Relaxed structures from a DFT study of CO2 adsorbed on amorphous HfO2 with 6.7 F per nm²

They can include metastable forms and reference structures, such as a clean host or a free molecule. Learned potentials proposed many of the starting structures, and made any amorphous part.

A slab (CF8H6Hf28O57), relaxed in r2SCAN+rVV10 with the first 49 atoms held:
100
Lattice="11.0452 0 0 -0.3012 10.8186 0 0 0 30" pbc="T T F"
H 3.936 6.808 5
O 4.146 7.473 5.655
H 0.503 1.544 6.021
H 2.618 3.776 6.006
O 1.034 0.885 6.479
O 1.971 3.436 6.627
H 6.892 8.544 6.691
O 1.544 9.102 6.869
O 9.528 8.735 7.066
Hf 3.057 7.979 7.209
H 4.377 10.627 7.22
O 2.018 6.307 7.3
O 4.565 9.685 7.311
O 6.901 8.257 7.61
Hf -0.088 9.996 7.559
O 10.165 4.413 7.75
Hf 2.333 1.742 7.914
O 4.261 1.958 7.916
Hf 1.026 4.792 7.981
H 6.879 6.044 7.958
O 9.872 0.572 8.287
O 6.962 5.309 8.578
O 7.571 2.533 8.751
Hf 8.725 8.243 8.782
O 1.72 0.124 8.932
Hf 5.617 9.168 9.042
O 1.548 3.061 9.13
Hf 8.717 4.309 9.109
O 3.958 7.954 9.117
Hf 5.618 2.347 9.356
O 9.403 6.454 9.389
O 10.53 9.066 9.431
O 5.564 0.263 9.567
Hf 8.797 1.012 9.78
O 7.66 9.826 9.836
O 0.983 5.385 9.872
O 5.046 4.194 9.951
O 6.887 7.56 9.973
O 9.74 2.813 10.215
Hf 6.206 5.764 10.69
O 1.466 8.172 10.661
Hf 0.733 10.249 10.7
Hf -0.152 6.857 10.828
Hf 0.517 3.438 10.92
O 7.726 4.499 10.956
O 4.279 2.079 11.061
O 6.846 1.814 11.203
Hf 3.387 7.977 11.179
O 5.192 9.052 11.168
O 9.939 0.19 11.246
O 0.968 1.485 11.346
O 4.189 6.146 11.365
O 10.272 5.05 11.584
O 2.775 10.179 11.572
Hf 5.195 0.34 11.683
Hf 7.369 8.707 11.713
Hf 4.034 3.954 11.83
O 9.358 8.152 11.872
O 2.042 4.122 12.169
O 6.886 6.881 12.441
Hf 7.366 3.152 12.632
O 6.729 10.417 12.606
O 5.783 4.423 12.668
O 0.432 9.859 12.702
O 0.426 6.837 12.906
Hf 10.681 1.031 12.981
O -0.077 3.125 13.175
O 2.975 8.056 13.232
O 8.769 1.779 13.471
O 3.74 2.712 13.519
O 4.419 0.072 13.551
Hf 10.261 5.119 13.562
Hf 2.229 10.069 13.725
O 8.319 4.615 13.82
Hf 10.247 8.573 13.772
O 6.299 1.906 13.903
O 1.471 1.135 14.003
Hf 1.859 3.262 14.089
O 9.413 10.376 14.153
Hf 7.679 0.301 14.333
Hf 7.382 6.394 14.348
O 7.489 8.648 14.287
O 3.253 5.073 14.419
Hf 1.938 6.774 14.386
O 9.387 6.823 14.445
O 0.792 4.998 14.808
F 5.335 6.876 14.754
O 0.966 8.554 14.855
Hf 4.511 1.563 14.953
F 2.941 10.785 15.617
C 7.563 8.708 15.651
F 6.069 0.473 15.813
F 2.717 2.575 15.845
F 6.607 5.14 15.809
Hf 4.536 5.345 15.883
F 5.033 3.335 15.958
F 3.097 6.961 16.085
O 7.715 9.844 16.143
O 7.477 7.59 16.216
F 4.115 5.219 17.721

A slab (CF8H6Hf28O57), relaxed in r2SCAN+rVV10 with the first 49 atoms held:
100
Lattice="11.0452 0 0 -0.3012 10.8186 0 0 0 30" pbc="T T F"
H 3.936 6.808 5
O 4.146 7.473 5.655
H 0.503 1.544 6.021
H 2.618 3.776 6.006
O 1.034 0.885 6.479
O 1.971 3.436 6.627
H 6.892 8.544 6.691
O 1.544 9.102 6.869
O 9.528 8.735 7.066
Hf 3.057 7.979 7.209
H 4.377 10.627 7.22
O 2.018 6.307 7.3
O 4.565 9.685 7.311
O 6.901 8.257 7.61
Hf -0.088 9.996 7.559
O 10.165 4.413 7.75
Hf 2.333 1.742 7.914
O 4.261 1.958 7.916
Hf 1.026 4.792 7.981
H 6.879 6.044 7.958
O 9.872 0.572 8.287
O 6.962 5.309 8.578
O 7.571 2.533 8.751
Hf 8.725 8.243 8.782
O 1.72 0.124 8.932
Hf 5.617 9.168 9.042
O 1.548 3.061 9.13
Hf 8.717 4.309 9.109
O 3.958 7.954 9.117
Hf 5.618 2.347 9.356
O 9.403 6.454 9.389
O 10.53 9.066 9.431
O 5.564 0.263 9.567
Hf 8.797 1.012 9.78
O 7.66 9.826 9.836
O 0.983 5.385 9.872
O 5.046 4.194 9.951
O 6.887 7.56 9.973
O 9.74 2.813 10.215
Hf 6.206 5.764 10.69
O 1.466 8.172 10.661
Hf 0.733 10.249 10.7
Hf -0.152 6.857 10.828
Hf 0.517 3.438 10.92
O 7.726 4.499 10.956
O 4.279 2.079 11.061
O 6.846 1.814 11.203
Hf 3.387 7.977 11.179
O 5.192 9.052 11.168
O 9.955 0.185 11.264
O 0.984 1.502 11.351
O 4.184 6.147 11.361
O 10.293 5.046 11.61
O 2.785 10.2 11.585
Hf 5.148 0.309 11.654
Hf 7.388 8.71 11.736
Hf 4.027 3.968 11.796
O 9.411 8.121 11.804
O 2.042 4.123 12.181
O 6.858 6.839 12.389
O 6.685 10.447 12.516
Hf 7.378 3.161 12.628
O 5.765 4.373 12.656
O 0.428 9.902 12.723
O 0.398 6.864 12.931
Hf 10.745 1.074 12.993
O -0.043 3.157 13.246
O 2.969 8.101 13.231
O 8.811 1.788 13.325
O 3.773 2.773 13.529
O 4.444 0.156 13.576
Hf 10.285 5.136 13.592
O 8.296 4.743 13.754
Hf 10.138 8.613 13.755
Hf 2.227 10.121 13.759
O 7.895 8.678 13.893
O 1.543 1.198 14.027
O 6.432 1.854 14.117
Hf 1.899 3.338 14.123
Hf 7.849 0.18 14.184
Hf 7.497 6.618 14.244
O 9.564 10.518 14.345
O 3.294 5.218 14.384
Hf 1.897 6.87 14.402
O 9.487 6.827 14.618
F 5.481 7.173 14.735
O 0.831 5.041 14.845
Hf 4.59 1.681 14.915
O 0.953 8.629 14.863
F 3.327 0.008 15.646
F 5.206 3.632 15.687
Hf 4.628 5.577 15.773
F 2.84 2.701 15.868
F 6.777 5.641 15.937
F 6.608 10.653 15.874
F 3.168 7.125 16.046
O 5.074 1.335 17.212
F 4.233 5.335 17.61
C 5.1 0.286 17.739
O 4.823 10.105 18.3

A slab (CF8H6Hf28O57), relaxed in r2SCAN+rVV10 with the first 49 atoms held:
100
Lattice="11.0452 0 0 -0.3012 10.8186 0 0 0 30" pbc="T T F"
H 3.936 6.808 5
O 4.146 7.473 5.655
H 0.503 1.544 6.021
H 2.618 3.776 6.006
O 1.034 0.885 6.479
O 1.971 3.436 6.627
H 6.892 8.544 6.691
O 1.544 9.102 6.869
O 9.528 8.735 7.066
Hf 3.057 7.979 7.209
H 4.377 10.627 7.22
O 2.018 6.307 7.3
O 4.565 9.685 7.311
O 6.901 8.257 7.61
Hf -0.088 9.996 7.559
O 10.165 4.413 7.75
Hf 2.333 1.742 7.914
O 4.261 1.958 7.916
Hf 1.026 4.792 7.981
H 6.879 6.044 7.958
O 9.872 0.572 8.287
O 6.962 5.309 8.578
O 7.571 2.533 8.751
Hf 8.725 8.243 8.782
O 1.72 0.124 8.932
Hf 5.617 9.168 9.042
O 1.548 3.061 9.13
Hf 8.717 4.309 9.109
O 3.958 7.954 9.117
Hf 5.618 2.347 9.356
O 9.403 6.454 9.389
O 10.53 9.066 9.431
O 5.564 0.263 9.567
Hf 8.797 1.012 9.78
O 7.66 9.826 9.836
O 0.983 5.385 9.872
O 5.046 4.194 9.951
O 6.887 7.56 9.973
O 9.74 2.813 10.215
Hf 6.206 5.764 10.69
O 1.466 8.172 10.661
Hf 0.733 10.249 10.7
Hf -0.152 6.857 10.828
Hf 0.517 3.438 10.92
O 7.726 4.499 10.956
O 4.279 2.079 11.061
O 6.846 1.814 11.203
Hf 3.387 7.977 11.179
O 5.192 9.052 11.168
O 9.936 0.184 11.268
O 0.973 1.491 11.348
O 4.184 6.145 11.364
O 10.293 5.044 11.605
O 2.762 10.187 11.575
Hf 5.167 0.323 11.651
Hf 4.038 3.958 11.82
O 9.399 8.121 11.825
Hf 7.386 8.712 11.752
O 2.052 4.094 12.186
O 6.865 6.837 12.39
O 6.701 10.461 12.543
Hf 7.389 3.179 12.608
O 5.78 4.398 12.664
O 0.402 9.89 12.729
O 0.401 6.855 12.93
Hf 10.726 1.058 12.986
O -0.044 3.142 13.226
O 2.974 8.088 13.234
O 8.799 1.783 13.359
O 4.417 0.13 13.533
O 3.793 2.727 13.541
Hf 10.306 5.129 13.589
Hf 2.216 10.103 13.748
O 8.32 4.72 13.763
Hf 10.118 8.61 13.775
O 7.857 8.656 13.939
O 1.519 1.172 14.027
O 6.408 1.916 13.995
Hf 1.914 3.29 14.127
Hf 7.769 0.245 14.229
Hf 7.491 6.591 14.243
O 3.319 5.157 14.376
Hf 1.912 6.849 14.402
O 9.51 10.513 14.356
O 9.485 6.811 14.621
O 0.858 5.025 14.829
F 5.481 7.106 14.775
Hf 4.625 1.588 14.919
O 0.95 8.602 14.864
F 3.329 0.001 15.632
F 6.262 0.102 15.653
F 5.216 3.499 15.8
Hf 4.639 5.479 15.778
F 2.868 2.623 15.867
F 6.783 5.536 15.912
F 3.178 7.044 16.05
O 10.476 2.723 16.249
O 8.546 1.437 16.349
C 9.519 2.079 16.292
F 4.231 5.274 17.617
